{"compound": "Sr2SbBr", "space_group": "P4/mmm", "method": "SOGGA", "remark": "without LO-TO splitting", "ω_max(Γ) [1/cm]": 150}
{"compound": "Sr2MnSnO6", "space_group": "I4/m", "system": "-1.2% (001) biaxial strain", "method": "PET-OMat-S (machine-learned potential)", "strain energy [meV per atom]": 3.163, "mean biaxial stress (tension positive) [GPa]": -3.362}